DFT results

* cubic C1 Mg1 Y3 (Pm-3m), using the MgY3O cell parameters: DFT (r2SCAN) average DOS within approximately ±0.2 eV of the Fermi level 1.224 states/eV per atom
* La2Ge2Te (R-3m): DFT (PBEsol) average DOS within approximately ±0.2 eV of the Fermi level 0.400 states/eV per atom